According to HSE06@PBE, PbSrSn2O6 [Fm-3m] has a calculated Eg of 2.8 eV. According to PBEsol, SnHf2SiO8 [Pm] has an average volume per atom of 11 Å3/atom. At the rSCAN level, Ti3VO8 [P-4m2] (+1.6% uniaxial strain along [001]) shows a magnetization M of 0.1 μ_B/atom. At the GW (G0W0@PBE) level, AlIn3O6 [R3] (biaxial ε∥ = +1.6%, (0001) plane) shows a calculated Eg of 2.6 eV.